DFT results

The etch step (*Ge)GeHF2 + HF(g) → *GeH + GeHF3(g) (HF breaking the last Ge-Ge back bond) on Ge(111) with a monolayer of H (one on each outermost Ge atom) (in-plane cell area of 1.25 nm²) was studied in r2SCAN+rVV10, where its Ge-F distance at the transition state (a bond that the reaction forms) equals 2.00 Å, its Ge-H distance at the transition state (a bond that the reaction forms) equals 1.79 Å, its scissile F–H bond length in the transition structure equals 1.34 Å, its TS bond distance of the Ge–Ge bond cleaved in the reaction equals 2.77 Å and its lower bound on the imaginary frequency of the transition state equals 967 1/cm.